[rev-vdW-DF2] tungstenite (WS2) [P6_3/mmc], +2.4% shear strain between [0001] and [11-20]: elastic strain energy = 0.547 meV per atom, shearing stress = 0.395 GPa
[DFT-r2SCAN] rhombohedral Al4C3, +5.4% shear strain between [0001] and [11-20]: elastic strain energy = 12.09 meV per atom, shearing stress = 6.245 GPa